Simulation summary

Formula	Space group	System	Theory	Result	measured
monoclinic Cd$_3$TeO$_6$	-	-	r2SCAN	calculated least direct gap 1.36 eV	-
triclinic Cs5 Cu2 P4 Ta1	P$\bar{1}$, No. 2	temperature: 300	Boltzmann equation in PET-MAD, on a structure that the potential relaxed and DFT didn't	share of the lattice thermal conductivity that is tunnelling between modes at 300 K by the Boltzmann equation in a learned potential 35 %; share of the heat-carrying phonons' scattering that is by four-phonon collisions at 300 K by the Boltzmann equation in a learned potential 15 %; free path beyond which half of the heat is carried at 300 K by the Boltzmann equation in a learned potential 5.2 nm	-
tetragonal Li3 Sn2	I4/mmm, No. 139	-	PBEsol	volume 19.0 Å³ per atom	-
tetragonal B1 Pt2	P4/mmm, No. 123	spin-restricted	r2SCAN	density 16.62 g/cm³; cohesive energy 5.75 eV/atom; states at Fermi level 0.421 per eV per atom	-
NaNbOF4	C2	-	G₀W₀@r2SCAN	least direct gap by G0W0 from r2SCAN 7.53 eV; excess of the least direct gap over the band gap by G0W0 from r2SCAN 0.00 eV	-
cubic Ge12 Pt4 Sr1	Im$\bar{3}$, No. 204	-	r2SCAN	volume 19.2 Å³ per atom	-
rhombohedral F3 Y1	R$\bar{3}$c, No. 167	-	r2SCAN	formation energy -4.38 eV per atom	F3 Y1 (orthorhombic, Pnma): formation enthalpy = -1718 kJ/mol
1T-NiTe$_2$	P$\bar{3}$m1, No. 164	-	r2SCAN	phonon-limited resistivity at 300 K along the best direction in r2SCAN 25.40 μΩ cm; ratio of the highest to the lowest resistivity by direction in r2SCAN 1.08; phonon-limited resistivity at 77 K by Ziman's formula in r2SCAN 5.22 μΩ cm; rise of the phonon-limited resistivity with temperature at 300 K in r2SCAN 0.347 % per K; Drude lifetime of the electrons at 300 K in r2SCAN 8.6 fs; plasma energy in r2SCAN 4.68 eV	-